First-principles data

We ran LDA on the (010) surface of TiSi (Cmmm) (10.2 Å film) and found that its γ_surf is 1.49 J/m².
We ran HSE06+D3(BJ) on a Ga₃As₂Sb(010) slab (Imm2) (18.8 Å thick) and found that its calculated VBM–CBM gap is 1.05 eV.